DFT results

crystal & symmetry & system & method & remark & E$_{form}$ [eV/atom] \\
\hline
Bi2Te3 & - & sheet & RPBE+D3 & - & -0.2 \\
Co1 Fe1 Ni1 Pd1 & R3m, no. 160 & - & r2SCAN & doubtful: it includes the strain energy of another functional's geometry & 0.1 \\
B2 Co1 Fe1 & Pmma, no. 51 & 1 + 1 superlattice & PET-OMat-S (machine-learned potential) & - & -0.4 \\
P2 Pb1 Sn1 & P2/m, no. 10 & 1 + 1 superlattice & MACE-MPA-0 (machine-learned potential) & - & 0.0 \\
AlInGaP3 & Pm & 1 + 1 superlattice & MACE-MPA-0 (machine-learned potential) & - & -0.4 \\
NaBiSe2 & P3m1 & - & PET-MAD-S 1.6+D3(BJ) (machine-learned potential) & - & -0.7 \\
B1 Ga1 Li4 Sb2 & R$\bar{3}$m, no. 166 & 1 + 1 superlattice & PET-OMat-S (machine-learned potential) & - & 0.0 \\
Nb1 S1 Se1 & - & two-dimensional structure & PBE+D3(BJ) & - & -0.9 \\